First-principles data

r2SCAN run on Sr2RhAg (P21/m) finished: C46 = 0.6 GPa
r2SCAN run on Ba2Nb6O15(TeO3)2 (C2/m, #12) finished: 5p orbital population per Te atom (occupied states) = 1.9, centre of gravity of the occupied Te 5p states with respect to the top of the valence band = -3.83 eV, 2p orbital population per O atom (occupied states) = 4.9, centre of gravity of the occupied O 2p states with respect to the top of the valence band = -2.24 eV
r2SCAN+rVV10 run on BaLaAgTeSe2 (Cmcm, #63) finished: theoretical smallest same-k valence-to-conduction gap with SOC = 1.58 eV
r2SCAN run on γ′-tetranickel nitride finished: density of states at the Fermi level = 0.89 per eV per atom
r2SCAN run on Pd7Sn (Fm-3m, #225) finished: average net Bader charge per Pd atom = -0.13 e, average net Bader charge per Sn atom = 0.89 e
r2SCAN run on Sc2CBi (R-3m, #166) finished: Vzz(Sc) = 1.47 ×10²¹ V/m², Sc quadrupolar asymmetry parameter ηQ = 0.00, modulus of the scandium nuclear quadrupole coupling e²Qq/h = 7.79 MHz, highest nuclear quadrupole resonance frequency of scandium = 1.67 MHz, Vzz(C) = 0.49 ×10²¹ V/m², C quadrupolar asymmetry parameter ηQ = 0.00
r2SCAN run on MgAg4In (C2/m, #12) finished: perceptual lightness L* = 86, CIELAB red-green coordinate a* = 4, b* = -1, CIE 1976 a,b chroma = 4
r2SCAN run on BaMg6Al2 (P4/mmm, #123) finished: dip position in the reflection spectrum = 500 nm, R at the reflectance dip = 69 %
HSE06 run on SrFeIrO5 (P-1, #2) finished: theoretical Eg^dir = 1.49 eV
r2SCAN run on BaY2MgO5 (Immm) finished: average QTAIM atomic volume of Ba = 23.2 Å^3, average QTAIM atomic volume of Y = 12.5 Å^3, average QTAIM atomic volume of Mg = 4.4 Å^3, average QTAIM atomic volume of O = 14.3 Å^3
r2SCAN run on CaZnAl (Pnma, #62) finished: modulus of the zinc nuclear quadrupole coupling e²Qq/h = 7.80 MHz, highest nuclear quadrupole resonance frequency of zinc = 2.23 MHz, Vzz(Al) = 1.69 ×10²¹ V/m², Al quadrupolar asymmetry parameter ηQ = 0.52, modulus of the aluminum nuclear quadrupole coupling e²Qq/h = 5.99 MHz, highest nuclear quadrupole resonance frequency of aluminum = 1.72 MHz
HSE06 + spin-orbit coupling run on cubic germanium monoselenide finished: electron band mass = 0.14 m₀
r2SCAN run on La2GaSn (Amm2) (remark: metallic, and in good metals electrons carry most of the heat) finished: electronic thermal conductivity κe at 300 K estimated using the Wiedemann-Franz law = 7.6 W/m·K, bulk-to-shear modulus ratio = 1.62, speed of sound (longitudinal) = 4.04 km/s, shear sound velocity = 2.35 km/s, average sound velocity = 2.61 km/s, TD = 249 K, minimum lattice thermal conductivity κ_min = 0.50 W/m·K
r2SCAN run on BiRh3Te5 (P2/m, #10) finished: density of states at the Fermi level = 0.55 per eV per atom
r2SCAN run on Ba8PtIn2 (C2/m, #12) finished: density ρ = 4.45 g/cm³
r2SCAN run on KTl3F6 (I4/m) finished: electron effective mass for density of states calculations = 1.8 m₀, CB effective density of states at 300 K = 6.2e+19 cm⁻³, E_CB2 − E_CB1 = 1.22 eV, hole effective mass = 2.2 m₀, valence-band density-of-states effective mass = 3.6 m₀, valence band effective density of states Nv at 300 K = 1.7e+20 cm⁻³